Calculated properties

According to EAM (force field), hexagonal MgFe2 intermetallic in P6_3/mmc, no. 194 has a lowest q = 0 optical phonon frequency ν_opt (minus sign if imaginary) of 109.1 1/cm.
At the PET-OMat-S (machine-learned potential) level, Pt3Ag2 in R-3m shows a lowest q = 0 optical phonon frequency ν_opt (minus sign if imaginary) of 33.09 1/cm.
At the PET-OMat-S (machine-learned potential) level, trigonal Ti2Rh3Cu intermetallic in P-3m1, no. 164 shows a lowest q = 0 optical phonon frequency ν_opt (minus sign if imaginary) of 64.04 1/cm.
At the PBEsol level, Zn2SeTe in Cm shows a lowest q = 0 optical phonon frequency ν_opt (minus sign if imaginary) of 44.12 1/cm.
At the rVV10 level, triclinic Re2STe3 in P-1, no. 2 shows a lowest q = 0 optical phonon frequency ν_opt (minus sign if imaginary) of 88.93 1/cm.
At the PBEsol level, Y2CuAl3 in Cm shows a lowest q = 0 optical phonon frequency ν_opt (minus sign if imaginary) of 86.90 1/cm.
At the PBEsol level, trigonal FrRb2Br3 (francium rubidium bromide) in P-3m1, no. 164 shows a lowest q = 0 optical phonon frequency ν_opt (minus sign if imaginary) of 36.00 1/cm.
According to rVV10, monoclinic Ge4SSe3 in P2_1/m, no. 11 has a lowest q = 0 optical phonon frequency ν_opt (minus sign if imaginary) of 26.55 1/cm.
At the MACE-MPA-0 (machine-learned potential) level, orthorhombic TaW2Mo intermetallic in Imm2, no. 44 shows a lowest q = 0 optical phonon frequency ν_opt (minus sign if imaginary) of 142.9 1/cm.
At the PET-OMAD-S (machine-learned potential) level, monoclinic TaTi2Si3 (tantalum titanium silicide) in P2/m, no. 10 shows a lowest q = 0 optical phonon frequency ν_opt (minus sign if imaginary) of 43.30 1/cm.
According to PBEsol, PdAu3In2 in C2/m has a lowest q = 0 optical phonon frequency ν_opt (minus sign if imaginary) of 28.09 1/cm.
According to PET-MAD-S 1.6 (machine-learned potential), orthorhombic Zr3S (zirconium sulfide) in Cmcm, no. 63 has a lowest q = 0 optical phonon frequency ν_opt (minus sign if imaginary) of 101.6 1/cm.
At the PET-OMAD-S (machine-learned potential) level, tetragonal VPt4 intermetallic in I4/m, no. 87 shows a lowest q = 0 optical phonon frequency ν_opt (minus sign if imaginary) of 101.0 1/cm.
At the PBEsol level, tetragonal Mg2HfZn3 intermetallic in P4/mmm, no. 123 shows a lowest q = 0 optical phonon frequency ν_opt (minus sign if imaginary) of 86.16 1/cm.
According to EAM (force field), cubic Mg2NiAg intermetallic in Fm-3m, no. 225 has a lowest q = 0 optical phonon frequency ν_opt (minus sign if imaginary) of 117.6 1/cm.
At the PBEsol level, monoclinic Ag8Zn2Ga intermetallic in C2/m, no. 12 shows a lowest q = 0 optical phonon frequency ν_opt (minus sign if imaginary) of 51.50 1/cm.